Calculated properties

At the r2SCAN level, CaYCo4B4 (P4/mmm) shows a width of the hyperbolic energy window of 0.00 eV, a C*ab of 8, a lightness index L* of 71, a CIE a* of -1, a CIELAB b* of 8 and a minimum ħω_p over polarizations of 2.98 eV.
At the r2SCAN level, Pd5HgIn4 (R-3m) shows a width of the hyperbolic energy window of 0.00 eV, a C*ab of 17, a lightness index L* of 70, a CIE a* of 17, a CIELAB b* of -2 and a minimum ħω_p over polarizations of 7.13 eV.
According to r2SCAN, Cu3Au-type Pd3Sn has a width of the hyperbolic energy window of 0.00 eV, a C*ab of 4, a lightness index L* of 86, a CIE a* of 0.00, a CIELAB b* of 4 and a minimum ħω_p over polarizations of 2.17 eV.
At the r²SCAN+rVV10 level, Sr2Bi3Sb3 (P4mm) shows a width of the hyperbolic energy window of 0.00 eV, a C*ab of 4, a lightness index L* of 90, a CIE a* of 1, a CIELAB b* of 4 and a minimum ħω_p over polarizations of 6.44 eV.
According to r2SCAN, MnP-type PtGe (Pnma) has a width of the hyperbolic energy window of 0.00 eV, a C*ab of 4, a lightness index L* of 76, a CIE a* of -1, a CIELAB b* of -4 and a minimum ħω_p over polarizations of 4.27 eV.
At the r2SCAN level, Na6Li2Hg (I4/mmm) shows a width of the hyperbolic energy window of 0.00 eV, a C*ab of 1, a lightness index L* of 96, a CIE a* of 0.00, a CIELAB b* of 1 and a minimum ħω_p over polarizations of 5.11 eV.
According to r2SCAN, SrIn6Bi (P4/mmm) has a width of the hyperbolic energy window of 0.00 eV, a C*ab of 2, a lightness index L* of 93, a CIE a* of 0.00, a CIELAB b* of 2 and a minimum ħω_p over polarizations of 5.74 eV.
At the r2SCAN level, BaSrMg2Rh (Pmmn) shows a width of the hyperbolic energy window of 0.00 eV, a C*ab of 5, a lightness index L* of 78, a CIE a* of 2, a CIELAB b* of 4 and a minimum ħω_p over polarizations of 2.47 eV.
According to r2SCAN, NiCuBe2 (Fm-3m) has a width of the hyperbolic energy window of 0.00 eV, a C*ab of 16, a lightness index L* of 84, a CIE a* of -2, a CIELAB b* of 16 and a minimum ħω_p over polarizations of 8.56 eV.
According to r²SCAN+rVV10, PdPtBi4 (P4/mmm) has a width of the hyperbolic energy window of 0.00 eV, a C*ab of 6, a lightness index L* of 79, a CIE a* of 2, a CIELAB b* of -6 and a minimum ħω_p over polarizations of 5.53 eV.
At the r2SCAN level, Mg2Pd4PbSi (R-3m) shows a width of the hyperbolic energy window of 0.00 eV, a C*ab of 11, a lightness index L* of 71, a CIE a* of 11, a CIELAB b* of 3 and a minimum ħω_p over polarizations of 5.64 eV.
According to r²SCAN+rVV10, Cu5Te3Se2 (Pmmn) has a width of the hyperbolic energy window of 0.41 eV, a C*ab of 7, a lightness index L* of 64, a CIE a* of 2, a CIELAB b* of 6 and a minimum ħω_p over polarizations of 0.87 eV.
At the r2SCAN level, SbP (Fm-3m) shows a width of the hyperbolic energy window of 0.00 eV, a C*ab of 1, a lightness index L* of 94, a CIE a* of 0.00, a CIELAB b* of -1 and a minimum ħω_p over polarizations of 5.85 eV.
At the r2SCAN level, Ta2WB6 (P6/mmm) shows a width of the hyperbolic energy window of 0.00 eV, a C*ab of 2, a lightness index L* of 89, a CIE a* of -2, a CIELAB b* of 1 and a minimum ħω_p over polarizations of 6.86 eV.
According to r²SCAN+rVV10, BaPtP (P-6m2) has a width of the hyperbolic energy window of 0.73 eV, a C*ab of 21, a lightness index L* of 80, a CIE a* of -7, a CIELAB b* of 19 and a minimum ħω_p over polarizations of 1.15 eV.
At the r²SCAN+rVV10 level, Hf2Se (P63/mmc) shows a width of the hyperbolic energy window of 0.00 eV, a C*ab of 2, a lightness index L* of 73, a CIE a* of -1, a CIELAB b* of 1 and a minimum ħω_p over polarizations of 1.55 eV.